Computed values

| Crystal | Case | Theory | Remark | ΔE_B(Ga 1s, initial state) with respect to the pristine-film Ga average [eV] | Ga 1s binding energy shift in the initial-state approximation, relative to the same atom without the defect [eV] |
|---|---|---|---|---|---|
| amorphous InGaZnO4 (cooled at 270 K/ps) | Ga atom (bonded to 4 O; 2.36 Å from the defect) at an O vacancy holding two H (charge +2; as one H on metal and a hydroxyl; the missing O was bonded to 1 In, 1 Ga and 2 Zn; nearest metals Ga at 1.8 Å, In at 2.1 Å, Zn at 2.4 Å, Zn at 2.5 Å and In at 3.5 Å) | r²SCAN | not checked against measurements; a learned potential made the glass; without the cell's charged background, about 0.2 eV higher per unit of positive charge; with the core hole its sign may differ | 0.43 | 0.47 |
| amorphous phase of In-Ga-Zn-O with 1:3:2 cation stoichiometry | Ga atom (neighbours O at 1.83, 1.89 and 1.93 Å; H at 1.55 Å; nearest metal Ga at 3.11 Å; 1.55 Å from the defect) at an O vacancy holding one H (charge -1; as H on metal; the missing O was bonded to 3 Ga; nearest metals Ga at 1.4 Å, In at 2.1 Å, Zn at 2.4 Å, Ga at 3.3 Å and Ga at 3.4 Å) | r²SCAN | not checked against measurements; a learned potential made the glass; metals trap two of the electrons, and in HSE06 such forms are almost never as stable as charge +1; without the cell's charged background, about 0.2 eV higher per unit of positive charge; with the core hole its sign may differ | -0.14 | -0.23 |
| Ga2O3 with an amorphous structure | Ga atom (bonded to 4 O; 2.33 Å from the defect) at an O vacancy (charge +2; the missing O was bonded to 3 Ga; nearest metals Ga at 1.9 Å, Ga at 2.1 Å, Ga at 2.3 Å, Ga at 3.0 Å and Ga at 3.1 Å) | r²SCAN | not checked against measurements; a learned potential made the glass; includes a lasting rearrangement of the glass; without the cell's charged background, about 0.2 eV higher per unit of positive charge; with the core hole its sign may differ | 0.28 | 0.34 |
| amorphous phase of In-Ga-Zn-O with 1:3:6 cation stoichiometry | Ga atom (bonded to 4 O; 3.57 Å from the defect) at an O vacancy holding one H (charge -1; as H on metal; the missing O was bonded to 2 Ga and 1 Zn; nearest metals Ga at 1.8 Å, Zn at 2.0 Å, Ga at 2.4 Å, Zn at 2.5 Å and Zn at 3.1 Å) | r²SCAN | not checked against measurements; a learned potential made the glass; it may ionize in a larger cell; metals trap two of the electrons, and in HSE06 such forms are almost never as stable as charge +1; without the cell's charged background, about 0.2 eV higher per unit of positive charge; with the core hole its sign may differ | -0.03 | -0.06 |